compound, space group, case, theory, remark, result
orthorhombic Ba2Pt3(041) surface, "Cmce, No. 64", -, r²SCAN+rVV10, -, surface energy γ 1.0 J m⁻²
monoclinic Bi2Gd3O8, "Cm, No. 8", -, DFT-r2SCAN, -, density 8.34 g/cm^3; energy above the convex hull of competing phases 98 meV/atom; cohesive energy 5.62 eV/atom
monoclinic O5V2, "Cc, No. 9", -, r²SCAN+U, -, shear modulus μ 25 GPa; Young's modulus E 60 GPa
orthorhombic CaO3Po, "Pna21, No. 33", -, DFT-r2SCAN, -, ΔE for the lowest-energy site swap of two unlike atoms 0.62 eV
HfGa2Al, I-4m2, (112) surface, DFT-r2SCAN, "on (112), C next to Ga and Hf, H to Al and Hf", r²SCAN co-adsorption energy of adjacent CH4 fragments 0.02 eV
orthorhombic As2Se5, "Fdd2, No. 43", -, r²SCAN+rVV10, -, magnetization M 0.0 Bohr magnetons per atom
RbLa5O5Te3, P4/nmm, -, DFT-r2SCAN, -, magnetization M 0.0 Bohr magnetons per atom
hexagonal Ga7Ge3N13Zn3, "P63, No. 173", -, DFT-r2SCAN, -, density 6.07 g/cm^3; energy above the convex hull of competing phases 37 meV/atom; cohesive energy 4.25 eV/atom
tetragonal CoFe2Pd2, "I4/mmm, No. 139", -, DFT-r2SCAN, -, magnetization M 1.8 Bohr magnetons per atom
orthorhombic BCaO4Sc, "Pnma, No. 62", -, DFT-r2SCAN, -, formation energy from the elements -3.3 eV/atom
trigonal NaO3Ti2, "P-3m1, No. 164", -, DFT-r2SCAN, -, incompressibility 145 GPa
hexagonal Al2AsSb, "P63mc, No. 186", -, G0W0 with spin-orbit coupling, -, calculated bandgap 1.2 eV